Computed values

With SOGGA, we obtain for orthorhombic CdCaSrAsP in Cmc2$_{1}$ a formation energy of -0.93 eV per atom.